Calculated properties

bare Ru(0001) slab, reaction Hf(OtBu)4 → Hf(OtBu)3* + OtBu* (Hf(OtBu)4 = tetrakis(tert-butoxo)hafnium) at a full inhibitor layer of butanethiol (bound by BuSH → C4H9S* + ½ H2; 5.7 per nm²), cell footprint 1.57 nm², gas pressure set to 10 Pa | transition-state theory on rev-vdW-DF2//r2SCAN+rVV10 (remark: not checked against measurements; a surface atom is drawn up, over an unknown barrier; from a constrained structure, not a true saddle; with estimated vibrations) | decadic logarithm of the rate coefficient in s⁻¹ for reaction out of the adsorbed state at 250 °C -81.5
free-standing Hf0.5Zr0.5O2 slab (parent phase: polar orthorhombic Pca21, orientation: (100), cation layers: 2), P ∥ c, alternating Hf/Zr planes, 2 H2O(ads)/26 Å² on each face | LDA on r2SCAN+rVV10 geometries (remark: the same calculation in r2SCAN+rVV10 missed its lab check) | surface energy (mean of both faces, relative to the crystal and free H2O at 0 K) -0.48 J/m^2
gaseous (cyclopentadienyl)tris(dimethylamido)zirconium (ZrCp(NMe2)3), C atom (bonded to 3 H and N; one of 6 alike), isolated-molecule calculation | PBEsol ΔSCF on r2SCAN+rVV10 geometries (remark: its lab check passed, but lacked some of these elements) | C 1s core ionization energy (vacuum-level reference, calibrated using one measured peak) 290.78 eV | E_B(C 1s) − E_B(C 1s of C bonded to 4 H in gas-phase CH4) -0.06 eV
N on O's site in amorphous In-Ga oxide (In:Ga = 1:2), at an O site originally bonded to Ga at 1.84 Å, In at 2.11 Å, In at 2.19 Å | HISS (remark: a learned potential made the glass; not checked against measurements, and a related check on crystals missed; a single hole may be bound too weakly; one site in one model; includes a lasting rearrangement of the glass) | E_c − ε(+/0) 1.24 eV | ε(+/0) − E_v 2.77 eV
TiCl* → Ti* + Cl* on Al-terminated γ-TiAl(110) | rev-vdW-DF2 (remark: this method puts whole depositions too far uphill) | reaction energy with each species adsorbed separately 0.88 eV
Mg-doped polar orthorhombic HfO2 (Pca2₁) with Mg on 3.12% of cation sites and charge-compensating vacancies on 1.56% of O sites, (001) film under -2% biaxial strain, one quasirandom Hf31MgO63 supercell, lowest of the unconstrained polarization-reversal paths found, 32 f.u. reversed | HSE06 on r2SCAN+rVV10 geometries | calculated electronic band gap (at the transition state) 5.62 eV
cyclo[C(CHC)CHCHCHCHCH](ads) on Mo(111) | rev-vdW-DF2 | shortest interfacial C–Mo bond, adsorbate C to surface Mo 2.10 Å | longest C-C bond length in the adsorbate 1.50 Å
reaction Sc(N(CH3)2)* → Sc(CH3NCH2)* + H* on Al/Sc-terminated Al3Sc(111) | rev-vdW-DF2 (remark: this method missed its lab check) | E_TS − E_IS, with the adsorbed reactant as initial state 0.90 eV
amorphous In-Ga-Zn-O (In:Ga:Zn = 3:1:2), Ga atom (neighbours O at 1.84, 1.85 and 1.87 Å; H at 1.59 Å; nearest metal Ga at 3.08 Å; 1.59 Å from the defect) at an O vacancy holding two H (charge 0; as two H on metals; the missing O was bonded to 2 In and 1 Ga; nearest metals Ga at 1.8 Å, In at 2.1 Å, In at 2.4 Å, Ga at 3.4 Å and Zn at 3.5 Å) | LAK on r2SCAN geometries (remark: such values missed their lab check; a learned potential made the glass; the sign means little, as η is near 1) | ⁷¹Ga quadrupolar coupling constant C_Q -11.7 MHz | asymmetry η_Q of the quadrupole coupling tensor 0.90
Nb2B3 (niobium boride) in Cmcm, no. 63 | r2SCAN + spin-orbit coupling (remark: not checked against measurements) | square of the intraband plasma energy along the a axis 32.1 eV² | squared Drude plasma frequency (ħω_p)² along b 22.9 eV² | cc component of the squared intraband plasma frequency, (ħω_p,cc)² 40.3 eV²
gas-phase dissociative ionization e⁻ + InMe3(py) → InMe3⁺ + pyridine + 2 e⁻, py: pyridine | B2GP-PLYP-D3(BJ)//ωB97X-D3(BJ) (remark: not checked against measurements) | thermochemical reaction threshold ΔE(0 K) 8.74 eV
clean (100) surface of TiC, HfCl4 adsorbed, 1.21 nm² surface unit cell | transition-state theory on r2SCAN+rVV10 (remark: not checked against measurements) | Arrhenius E_a for molecular desorption at 250 °C 2.72 eV | log10 of the desorption prefactor of the molecularly adsorbed species in s⁻¹ at 250 °C 18.3 | base-10 logarithm of the rate constant for desorption of the intact molecule in s⁻¹ at 150 °C -14.1 | base-10 logarithm of the rate constant for desorption of the intact molecule in s⁻¹ at 250 °C -7.9 | base-10 logarithm of the rate constant for desorption of the intact molecule in s⁻¹ at 350 °C -3.7 | base-10 logarithm of the rate constant for desorption of the intact molecule in s⁻¹ at 450 °C -0.7
bare RuAl (110) substrate, C atom (bonded to 2 O and C, and to Ru of the surface) of intact adsorbed CF3COOH, surface coverage 1.00 nm⁻² | r2SCAN ΔSCF on r2SCAN+rVV10 geometries (remark: its lab check passed, but had no case like this) | binding energy E_b of the carbon 1s level with respect to the Fermi energy after calibration to one experimental line 286.96 eV
pair of neutral Tl and Pb atoms in vacuum, lowest electronic state found, unrestricted calculation | scalar-relativistic LDA (remark: unlike r2SCAN's) | net unpaired electron count at an internuclear distance of 2.2 Å 1
a-Ga-Zn-O (cation ratio Ga:Zn = 2:1), O atom (bonded to 2 Ga and 1 Zn; 3.94 Å from the defect) at an O vacancy (charge 0; the missing O was bonded to 2 Ga and 1 Zn; nearest metals Ga at 1.5 Å, Ga at 1.7 Å, Zn at 2.2 Å, Ga at 3.2 Å and Ga at 3.3 Å) | HSE06 on r2SCAN geometries (remark: such values missed their lab check; a learned potential made the glass) | oxygen-17 quadrupolar coupling C_Q 5.16 MHz
O vacancy with 2 added H atoms near the amorphous HfO2/amorphous InGaZn4O7 interface, 0.2 Å from interface 1 on the amorphous HfO2 side | HISS (remark: one site in one model; the defect moves or rebonds away from this site; a lower structure may be missing; a nearby site is lower; a lower state of another sort isn't counted; includes a wider rearrangement of the stack; not checked against measurements) | binding energy of 2 H relative to free atoms (positive = bound), in charge state +2 before and after 3.99 eV
low-density a-InGaZnO4 (ρ = 5.24 g/cm³), O atom (bonded to 2 In and 1 Ga; 2.74 Å from the defect) at an O vacancy (charge 0; the missing O was bonded to 2 In and 1 Ga; nearest metals In at 1.7 Å, In at 1.8 Å, Ga at 2.2 Å, Ga at 2.9 Å and In at 3.4 Å) | DFT-r2SCAN (remark: such values missed their lab check; a learned potential made the glass) | oxygen-17 quadrupolar coupling C_Q 3.72 MHz | asymmetry η_Q of the quadrupole coupling tensor 0.13
bare Cu(100), ordered monolayer of the phosphonic acid C4H11O3P (R-PO(OH)2 → RPO3H* + ½ H2, R = butyl), 3.94 molecules per nm², 1 per cell | r2SCAN+rVV10 on rev-vdW-DF2 geometries (remark: not checked against measurements) | reaction energy per molecule relative to the uncoated surface and gas-phase molecules (negative = favorable) -2.19 eV | bare-substrate work function 4.66 eV
gas-phase reaction As(OMe)3 → AsH(OMe)2 + HCHO | transition-state theory on CCSD(T)//PBE0-D3(BJ) (remark: not checked against measurements) | log10 of the high-pressure-limit rate constant in s⁻¹ at 200 °C -12.7 | log10 of the high-pressure-limit rate constant in s⁻¹ at 300 °C -8.2 | log10 of the high-pressure-limit rate constant in s⁻¹ at 400 °C -5.0
hydroxylated (-111) surface of monoclinic ZrO2, with 4.5 bridging OH groups per nm², reaction O-H* + HfCp2Me2 → O-Hf(C5H5)Me2* + CpH (HfCp2Me2 = bis(cyclopentadienyl)dimethylhafnium), cell footprint 1.33 nm², gas pressure set to 10 Pa | transition-state theory on optB88-vdW//r2SCAN+rVV10 (remark: r2SCAN+rVV10 missed its lab check on sticking probabilities; a lower path may exist; includes a rearrangement of the surface; with estimated vibrations) | decadic logarithm of the rate coefficient in s⁻¹ for reaction out of the adsorbed state at 250 °C 5.1
gas-phase dissociative ionization e⁻ + TaCl2(NMe2) → TaCl2⁺ + NMe2 + 2 e⁻ | PBE0-D3(BJ)//ωB97X-D3(BJ) (remark: not checked against measurements; a ground state's spin is unsure) | thermochemical reaction threshold ΔE(0 K) 11.64 eV
*SiBr2Cl2 → *SiBr2Cl + *Cl on TaSi2(10-12) (Si-terminated) | optB88-vdW//rev-vdW-DF2 (remark: the same calculation in rev-vdW-DF2 missed its lab check) | E_TS − E_IS, with the adsorbed reactant as initial state 0.64 eV | apparent activation energy relative to the gas-phase reactant 0.05 eV
beta-MoSi2 in P6222, no. 180, Sn-on-Si substitution (Sn(Si)), atoms exchanged with reservoirs of the pure elements | r2SCAN with HSE06 band edges (remark: an unsure finite-size correction; not checked against measurements) | midgap formation energy 2.21 eV | q minimizing the formation energy E_f(q) at E_F = E_g/2 above the VBM 0.00 e
*CH3CH2CH2CH3 → *CH3CH2CH2CH2 + *H on Al3Ti(110) (Al-terminated) | harmonic transition-state theory on RPBE//rev-vdW-DF2 (remark: the reactant is unbound in this method, so this means little) | log10 k_f(200 °C) in s⁻¹ -6.3 | log10 k_f(300 °C) in s⁻¹ -3.1 | log10 k_f(400 °C) in s⁻¹ -0.8
Ag (fcc) Σ=3 symmetric tilt GB, GB plane (112), rotation axis [1-10] | DFT-r2SCAN (remark: a lower structure may exist; may depend on the cell's size) | r_max of interstitial sites (site centre to nearest nucleus) 2.21 Å
gaseous GeH2Et2, name: diethylgermane | ωB97M-V//ωB97X-D3(BJ) | cation relaxation energy (E_relaxed − E_neutral geometry) -0.87 eV
solid Ti(C15H28N3)(NMe2)3 (C15H28N3 has SMILES CN(C)C(=NC1CCCCC1)[N-]C1CCCCC1), molecular solid crystallizing in P21/c, primitive cell containing 4 formula units | rev-vdW-DF2 (remark: this method missed its lab check on differences between like compounds; melting and decomposition are ignored; this method overstates metal-organics' vapor pressures, on average over tenfold; this functional's sublimation energies depend on the pseudopotentials) | decadic logarithm of the saturation pressure p_sat in Pa at 25 °C -5.5 | decadic logarithm of the saturation pressure p_sat in Pa at 100 °C -0.6 | decadic logarithm of the saturation pressure p_sat in Pa at 150 °C 1.7 | decadic logarithm of the saturation pressure p_sat in Pa at 200 °C 3.5 | T_subl at p_sat = 1 Torr 433 K
amorphous In2O3, O atom (bonded to 4 In; 3.26 Å from the defect) (the lower in coupling of 2 such) at an O vacancy (charge +2; the missing O was bonded to 4 In; nearest metals In at 2.2 Å, In at 2.5 Å, In at 2.9 Å, In at 3.0 Å and In at 3.6 Å) | HSE06 on r2SCAN geometries (remark: such values missed their lab check; a learned potential made the glass) | oxygen-17 quadrupolar coupling C_Q -3.09 MHz
amorphous In-Ga-Zn-O (In:Ga:Zn = 2:1:1), Ga atom (bonded to 6 O; 2.52 Å from the defect) at interstitial H (charge +1; as a hydroxyl; nearest metals Ga at 2.3 Å, In at 2.4 Å, Ga at 2.5 Å, Ga at 2.8 Å and In at 3.0 Å) | DFT-r2SCAN (remark: such values missed their lab check; a learned potential made the glass) | ⁷¹Ga quadrupolar coupling constant C_Q 12.3 MHz | asymmetry η_Q of the quadrupole coupling tensor 0.40
short-circuited Zr(0001)/Hf0.5Zr0.5O2(001)/Zr(0001) capacitor with a polar Pca2_1 film, 8 cation monolayers, chemically ordered, hcp Zr epitaxially strained to the ferroelectric, atomically sharp interfaces, monodomain, P referenced to the Fm-3m fluorite phase | r2SCAN+rVV10 (remark: not checked against measurements; the electrode is strained by up to 6.6%; an electrode reconstructed) | zero-field OOP polarization of the mid-film geometry (ref. cubic fluorite) 60.7 μC/cm2 | electric displacement field (D) at the film midplane 61.9 μC/cm2 | relative change in out-of-plane lattice spacing from bulk to film center at the same in-plane lattice -0.3 %
aqueous reaction of water with SiF3-N(SiH3)2 (a model cluster for silicon nitride) that breaks the Si–N bond with the help of H2PO4⁻, 3 extra explicit H2O, [etchant] = 1 M, associative pathway | LC-ωPBE-D3(BJ)/SMD//B3LYP-D4 (remark: this method missed its lab check; in ωB97M-V/SMD it lies below a neighboring minimum, so is no barrier from that side) | Gibbs energy of the fifth transition state relative to the separated reactants (Si-N breaks and H transfer, 25 °C) 4.2 kJ/mol
a-SiO2 with a surface OH coverage of 4.1 per nm², 1,2,4-triazole adsorbed, cell footprint 1.45 nm², gas pressure set to 10 Pa | transition-state theory on r2SCAN+rVV10 (remark: not checked against measurements; one patch of a glass that a learned potential made; the slab has a lower form) | log10 of the equilibrium fractional coverage by the intact molecule at 250 °C, ignoring reactions -1.7